Calculated properties

Formula & Space group & Case & Functional & Remark & Conduction-band effective mass [mₑ] & observed \\
\hline
orthorhombic O₈ReY₃ & Cmcm & - & GGA-PBEsol & - & 1.65 & - \\
monoclinic LiSbSe₂ & Cm & - & GGA-PBE & doubtful: the gap is so narrow that the bands may be inverted & 0.07 & - \\
bronze-phase titania & - & - & GGA-PBE & - & 2.04 & TiO2 (anatase, I41/amd): electron mass = 1 m_e (single crystal) \\
monoclinic AlAs₂B₄N₃ & Cm & - & r²SCAN+rVV10 & - & 0.54 & - \\
InGaN2 & Cm & -0.8% uniaxial strain along [100] & GGA-PBE & - & 0.05 & - \\
orthorhombic BaO₆PbZr₂ & Amm2 & - & GGA-PBEsol & - & 0.65 & - \\
Li2TaNbO6 & R-3 & - & GGA-PBEsol & - & 0.61 & - \\
rhombohedral ordered In₀.₅Ga₁.₅O₃ & R3 & under biaxial strain of -2% in the (0001) plane & GGA-PBEsol & - & 0.21 & - \\
rhombohedral GeO₆Ti₂Zn & R3 & under biaxial strain of -1% in the (0001) plane & GGA-PBEsol & - & 1.77 & - \\
rock-salt lithium iodide & - & - & r²SCAN & - & 0.56 & - \\
GaTe & - & sheet, +1% biaxial strain in its plane & GGA-PBE & - & 0.27 & - \\
trigonal BaHf₃O₉Sr₂ & P-3m1 & constrained to the BaSr₂Ti₃O₉ lattice & mBJ & - & 0.49 & - \\
SnGe2N4 & Imma & -0.75% biaxial strain in the (001) plane & GGA-PBE & - & 0.13 & - \\
Pb2CuTeO6 & I4/m & - & r²SCAN+rVV10 & - & 1.45 & - \\
monoclinic GeHfO₆Si & P2 & - & r²SCAN & - & 0.61 & - \\
monoclinic GeO₆Si₂ & C2 & +1.6% [001] uniaxial strain, lateral dimensions fixed & GGA-PBEsol & - & 0.53 & - \\
cubic dipotassium sodium hexafluoroaluminate & Fm-3m & under biaxial strain of -2% in the (111) plane & r²SCAN & - & 0.53 & - \\
trigonal MoSSe & P3m1 & under biaxial strain of -0.75% in the (0001) plane & PBE+D3(BJ) & - & 0.54 & - \\
YSc2GaN4 & P4/mmm & - & r²SCAN & - & 0.27 & - \\
tetragonal AsB₃P₂ & I-4m2 & +1% strain applied along the [100] axis & r²SCAN & - & 0.32 & - \\
YGaAl2N4 & Cm & - & LAK & - & 0.27 & - \\
cubic BaZrO3 & Pm-3m & - & LDA & - & 0.47 & - \\
monoclinic cesium strontium chloride & Cm & - & optB88-vdW & doubtful & 0.40 & - \\
trigonal AlAsGa₂P₂ & P3m1 & - & r²SCAN & - & 0.38 & - \\
orthorhombic AsCaISr & Pmm2 & (001) in-plane biaxial strain of +1%, no out-of-plane cell relaxation & GGA-PBEsol & - & 0.26 & - \\
GaNbO4 & P21/c & on the lattice of AlNbO4 & r²SCAN & - & 0.93 & - \\
orthorhombic Mg₂O₅Sn₃ & Imm2 & - & GGA-PBEsol & - & 0.62 & - \\
CdSc2O4 & Fd-3m & - & SCAN & - & 0.37 & - \\
WSe3 & P21/c & - & GGA-PBE & - & 0.69 & - \\
tetragonal potassium aluminum tetrafluoride & I-4m2 & - & r²SCAN & - & 0.60 & - \\
Ag3Cu3N2 & P-4m2 & -1.5% uniaxial strain along [110] & GGA-PBE & - & 0.62 & - \\
rhombohedral FH₆NaO₆Te & R3 & -0.8% strain applied along the [0001] axis & GGA-PBE & - & 0.74 & - \\